According to r2SCAN, Mo substituting for Si (MoSi) in cubic RuSi (ruthenium monosilicide) (Pm$\bar{3}$m) (remark: not checked against measurements) has a Mo impurity formation energy, referenced to bulk Mo and bulk Si of 2.55 eV. According to PBEsol on r2SCAN geometries, an extra Ni atom in amorphous La2Si2O7 (charge +3, Fermi level at mid-gap, mean over cells' lowest sites) (remark: not checked against measurements; a learned potential made the glass; the glass settled further in some cells) has a solution energy referenced to bulk Ni of 3.33 eV and a solution energy relative to a free Ni atom of -2.13 eV. According to r2SCAN, Cd at an interstitial site (Cd$_\text{i}$) in hexagonal Ta$_2$AlC (P6$_3$/mmc) (remark: not checked against measurements; it pushes an atom of Al off its site) has a solution energy of Cd relative to bulk Cd of 3.18 eV. According to PBEsol on r2SCAN geometries, iridium interstitial in amorphous La$_2$Si$_2$O$_7$ (charge +2, Fermi level at mid-gap, mean over cells' lowest sites) (remark: not checked against measurements; a learned potential made the glass) has a solution energy referenced to bulk Ir of 3.64 eV and a solution energy relative to a free Ir atom of -4.74 eV. According to r2SCAN, Nb on W's site in WSi2 (I4/mmm) (remark: not checked against measurements; may not be converged with the cell's size) has a Nb impurity formation energy, referenced to bulk Nb and bulk W of -0.48 eV. According to r2SCAN+rVV10, one NO molecule in amorphous SiO$_2$ structure of typical density obtained via bond-switching moves (at one cell's lowest site, centred 2.8 Å from the nearest atom of the undisturbed glass, closest contact N to O 2.82 Å) (remark: not checked against measurements; the glass is a bond-switching model; the search can miss sites where the gas takes an electron or reacts) has an energy of solution from the gas phase (negative if energetically favourable) of -0.36 eV and a zero-point correction to the dissolution energy of 0.03 eV. According to DD-PBE0 on r2SCAN geometries, an added lanthanum atom in amorphous SiOₓ at x = 1.75 (charge +2, Fermi level at mid-gap, mean over cells' lowest sites) (remark: not checked against measurements; the glass is a bond-switching model) has a solution energy relative to a free La atom of -3.33 eV. According to r2SCAN, Sc on Si's site in CoSi2 (Fm-3m) (rich limits set by the pure elements or spontaneous vacancies, ignoring other compounds) (remark: not checked against measurements) has a solution energy of Sc under Co-rich conditions, relative to bulk Sc of 0.06 eV and a solution energy of Sc under Si-rich conditions, relative to bulk Sc of 0.67 eV. At the HSE06 on r2SCAN geometries level, an extra W atom in amorphous LaAlO3 (charge 0, mean over cells' lowest sites) (remark: not checked against measurements; a learned potential made the glass) shows a solution energy relative to a free W atom of -2.44 eV. At the r2SCAN+rVV10 on r2SCAN geometries level, an extra Sb atom in amorphous La2O3 (charge +2, Fermi level at mid-gap, mean over cells' lowest sites) (remark: not checked against measurements; a learned potential made the glass; the glass settled further in some cells) shows a solution energy referenced to bulk Sb of -0.11 eV and a solution energy relative to a free Sb atom of -2.90 eV. According to optB86b-vdW on r2SCAN geometries, Mg on Hf's site in HfB2 (P6/mmm) (remark: not checked against measurements; may not be converged with the cell's size) has a Mg impurity formation energy, referenced to bulk Mg and bulk Hf of 2.60 eV. At the RPBE on r2SCAN geometries level, Sc substituting for Ir (ScIr) in tetragonal IrO$_2$ (iridium dioxide) (P4$_2$/mnm) (remark: not checked against measurements) shows a Sc impurity formation energy, referenced to bulk Sc and bulk Ir of -6.65 eV.